Formula & Symmetry & Method & Remark & Net moment [μB per atom] \\
\hline
Cu$_7$MgSb$_8$F$_{48}$ & Fm-3m, no. 225 & DFT-r2SCAN & - & 0.00 \\
Lu$_8$Bi$_7$SiO$_{32}$ & C2, no. 5 & r2SCANh & the magnetic order is undecided & 0.02 \\